Calculated properties

According to r2SCAN, orthorhombic CaLa₃Pt₂ (Pmc2₁) has an elongation of the equilibrium shape of 1.14, a flatness of the equilibrium shape of 1.2, a share of the equilibrium shape on its main form of face of 30 %, a mean surface energy of the equilibrium shape of 0.738 J/m², a formation energy of a 5 nm particle of -0.702 eV per atom and a sphericity of the equilibrium shape of 0.92.

At the r2SCAN+rVV10 level, orthorhombic HgSnSe (Cmme) (remark: with most of the surface rearranged) shows an elongation of the equilibrium shape of 1, a flatness of the equilibrium shape of 1.066, a share of the equilibrium shape on its main form of face of 24 %, a mean surface energy of the equilibrium shape of 0.39 J/m², a formation energy of a 5 nm particle of -0.196 eV per atom and a sphericity of the equilibrium shape of 0.96.

According to r2SCAN, cubic YSc₃O₆ (Ia3̄) has an elongation of the equilibrium shape of 1, a flatness of the equilibrium shape of 1, a share of the equilibrium shape on its main form of face of 100 %, a mean surface energy of the equilibrium shape of 1.07 J/m², a formation energy of a 5 nm particle of -3.710 eV per atom and a sphericity of the equilibrium shape of 0.846.

At the r2SCAN level, tetragonal Hf₂N (P4₂/mnm) shows an elongation of the equilibrium shape of 1.04, a flatness of the equilibrium shape of 1, a share of the equilibrium shape on its main form of face of 47.8 %, a mean surface energy of the equilibrium shape of 2.22 J/m², a formation energy of a 5 nm particle of -1.078 eV per atom and a sphericity of the equilibrium shape of 0.94.

At the r2SCAN+rVV10 level, orthorhombic BaSr(O₂)₂ (Cmmm) shows an elongation of the equilibrium shape of 1.05, a flatness of the equilibrium shape of 1.36, a share of the equilibrium shape on its main form of face of 41 %, a mean surface energy of the equilibrium shape of 0.56 J/m², a formation energy of a 5 nm particle of -2.051 eV per atom and a sphericity of the equilibrium shape of 0.796.

According to r2SCAN+rVV10, InSnO2 (R-3m) (remark: with most of the surface rearranged) has an elongation of the equilibrium shape of 1.03, a flatness of the equilibrium shape of 1, a share of the equilibrium shape on its main form of face of 66 %, a mean surface energy of the equilibrium shape of 0.758 J/m², a formation energy of a 5 nm particle of -1.364 eV per atom and a sphericity of the equilibrium shape of 0.90.

At the r2SCAN+rVV10 level, tetragonal Sc₈SnSb₅ (I4̄) shows an elongation of the equilibrium shape of 1.02, a flatness of the equilibrium shape of 1, a mean surface energy of the equilibrium shape of 1.165 J/m², a formation energy of a 5 nm particle of -0.782 eV per atom and a sphericity of the equilibrium shape of 0.97.

At the r2SCAN level, tetragonal Ba₃U₂N₆ (I4/mmm) (remark: with most of the surface rearranged) shows an elongation of the equilibrium shape of 1, a flatness of the equilibrium shape of 1.18, a share of the equilibrium shape on its main form of face of 85 %, a mean surface energy of the equilibrium shape of 0.49 J/m², a formation energy of a 5 nm particle of -1.145 eV per atom and a sphericity of the equilibrium shape of 0.88.

According to r2SCAN, orthorhombic Y₂Pt₅Ge₃ (Ibam) has an elongation of the equilibrium shape of 1.02, a flatness of the equilibrium shape of 1.04, a share of the equilibrium shape on its main form of face of 30 %, a mean surface energy of the equilibrium shape of 1.111 J/m², a formation energy of a 5 nm particle of -0.778 eV per atom and a sphericity of the equilibrium shape of 0.94.

At the r2SCAN level, tetragonal GdCdPb₂ (P4/mmm) shows an elongation of the equilibrium shape of 1.08, a flatness of the equilibrium shape of 1, a share of the equilibrium shape on its main form of face of 73 %, a mean surface energy of the equilibrium shape of 0.59 J/m², a formation energy of a 5 nm particle of -0.274 eV per atom and a sphericity of the equilibrium shape of 0.92.

At the r2SCAN+rVV10 level, rhombohedral LaGe₃ (R3̄m) shows an elongation of the equilibrium shape of 1, a flatness of the equilibrium shape of 1.17, a share of the equilibrium shape on its main form of face of 27 %, a mean surface energy of the equilibrium shape of 0.795 J/m², a formation energy of a 5 nm particle of -0.370 eV per atom and a sphericity of the equilibrium shape of 0.95.

According to r2SCAN, triclinic Mn₄GaAl (P1̄) has an elongation of the equilibrium shape of 1.11, a flatness of the equilibrium shape of 1.048, a mean surface energy of the equilibrium shape of 1.54 J/m², a formation energy of a 5 nm particle of -0.011 eV per atom and a sphericity of the equilibrium shape of 0.92.

According to r2SCAN+rVV10, tetragonal Rb₃Nb(O₂)₄ (I4̄2m) has an elongation of the equilibrium shape of 1, a flatness of the equilibrium shape of 1.09, a share of the equilibrium shape on its main form of face of 53 %, a mean surface energy of the equilibrium shape of 0.46 J/m², a formation energy of a 5 nm particle of -1.522 eV per atom and a sphericity of the equilibrium shape of 0.94.

According to r2SCAN, monoclinic Bi₂MnScO₆ (C2/c) has an elongation of the equilibrium shape of 1.13, a flatness of the equilibrium shape of 1, a share of the equilibrium shape on its main form of face of 39 %, a mean surface energy of the equilibrium shape of 0.90 J/m², a formation energy of a 5 nm particle of -2.005 eV per atom and a sphericity of the equilibrium shape of 0.928.

At the r2SCAN level, rhombohedral Ba₃NiO₄ (R3̄c) shows an elongation of the equilibrium shape of 1, a flatness of the equilibrium shape of 1.18, a share of the equilibrium shape on its main form of face of 51 %, a mean surface energy of the equilibrium shape of 0.67 J/m², a formation energy of a 5 nm particle of -2.273 eV per atom and a sphericity of the equilibrium shape of 0.95.

At the r2SCAN level, cubic NaEuOsH₆ (F4̄3m) shows an elongation of the equilibrium shape of 1, a flatness of the equilibrium shape of 1, a share of the equilibrium shape on its main form of face of 100 %, a mean surface energy of the equilibrium shape of 0.431 J/m², a formation energy of a 5 nm particle of -0.394 eV per atom and a sphericity of the equilibrium shape of 0.85.

According to r2SCAN, orthorhombic SrZr₃O (Cmcm) has an elongation of the equilibrium shape of 1.16, a flatness of the equilibrium shape of 1.261, a share of the equilibrium shape on its main form of face of 31 %, a mean surface energy of the equilibrium shape of 1.04 J/m², a formation energy of a 5 nm particle of -0.755 eV per atom and a sphericity of the equilibrium shape of 0.93.

According to r2SCAN, hexagonal NaLiCO₃ (P6̄2m) (remark: with most of the surface rearranged) has an elongation of the equilibrium shape of 1, a flatness of the equilibrium shape of 1.87, a mean surface energy of the equilibrium shape of 0.49 J/m² and a formation energy of a 5 nm particle of -1.895 eV per atom.

At the r2SCAN+rVV10 level, Ca2Hg (Pnma) shows an elongation of the equilibrium shape of 1.04, a flatness of the equilibrium shape of 1.041, a share of the equilibrium shape on its main form of face of 24 %, a mean surface energy of the equilibrium shape of 0.73 J/m², a formation energy of a 5 nm particle of -0.276 eV per atom and a sphericity of the equilibrium shape of 0.96.

According to r2SCAN+rVV10, tetragonal Ba₃Y₂O₆ (I4/mmm) has an elongation of the equilibrium shape of 1.01, a flatness of the equilibrium shape of 1, a share of the equilibrium shape on its main form of face of 51 %, a mean surface energy of the equilibrium shape of 0.85 J/m², a formation energy of a 5 nm particle of -3.168 eV per atom and a sphericity of the equilibrium shape of 0.914.

According to r2SCAN, tau-Ni₂₁Sn₂B₆ has an elongation of the equilibrium shape of 1, a flatness of the equilibrium shape of 1, a mean surface energy of the equilibrium shape of 2.26 J/m², a formation energy of a 5 nm particle of -0.087 eV per atom and a sphericity of the equilibrium shape of 0.96.

At the r2SCAN level, Ti2CuSi2 (C2/m) shows an elongation of the equilibrium shape of 1.02, a flatness of the equilibrium shape of 1.06, a share of the equilibrium shape on its main form of face of 18.1 %, a mean surface energy of the equilibrium shape of 1.93 J/m², a formation energy of a 5 nm particle of -0.413 eV per atom and a sphericity of the equilibrium shape of 0.95.

At the r2SCAN+rVV10 level, orthorhombic BaRh₂Zn₃ (Cmcm) shows an elongation of the equilibrium shape of 1.1, a flatness of the equilibrium shape of 1.04, a share of the equilibrium shape on its main form of face of 26 %, a mean surface energy of the equilibrium shape of 1.24 J/m², a formation energy of a 5 nm particle of -0.229 eV per atom and a sphericity of the equilibrium shape of 0.96.

At the r2SCAN level, monoclinic TiMo₃As₄ (Pm) shows an elongation of the equilibrium shape of 1, a flatness of the equilibrium shape of 1.09, a mean surface energy of the equilibrium shape of 1.31 J/m², a formation energy of a 5 nm particle of -0.290 eV per atom and a sphericity of the equilibrium shape of 0.90.